We ran GGA-PBEsol on the Ba2LaRh(101) surface (P4/nmm, tetragonal) (4.0 Å slab) and found that its electron work function is 2.47 eV. We ran r2SCAN+D3(BJ)-ATM on the WIr5Al4(110) surface (P4/mmm, tetragonal) (4.1 Å slab) and found that its electron work function is 4.98 eV. We ran r2SCAN meta-GGA on the (001) surface of Pt4AuSn (P21/m) (20.8 Å film) and found that its electron work function is 5.11 eV. When the Li3CeSb2(10-10) surface (P-3m1, trigonal) (7.9 Å slab) is calculated with PBEsol+SOC, the electron work function is 3.47 eV. When the (11-20) surface of PdNi3In6 (P3m1) (8.8 Å film) is calculated with GGA-PBEsol, the electron work function is 4.41 eV. We ran GGA-PBEsol on the Zr2GaN(11-20) surface (R3m, rhombohedral) (4.8 Å slab) and found that its electron work function is 3.33 eV. When the LaPd5Al2(100) surface (I4/mmm, tetragonal) (4.2 Å slab) is calculated with GGA-PBEsol, the electron work function is 3.93 eV. When the IrIn3(100) surface (Pnma, orthorhombic) (3.7 Å slab) is calculated with r2SCAN meta-GGA, the electron work function is 3.72 eV. We ran GGA-PBEsol on a (110)-cut slab of Sc3Ru2Co (~9 Å slab cut parallel to the {110} planes of the cubic parent structure) and found that its electron work function is 4.07 eV. We ran HSE12s on the Ni8P(100) surface (I4/mmm, tetragonal) (10.9 Å slab) (remark: doubtful) and found that its electron work function is 3.90 eV. When a (100) film of Ba3Sr2Pt (about 9 Å thick (on the ordered crystal's own axes)) is calculated with r2SCAN meta-GGA, the electron work function is 2.46 eV. When the (001) surface of TaNb2W8 (C2/m) (20.6 Å film) is calculated with vdW-DF-cx, the electron work function is 3.35 eV.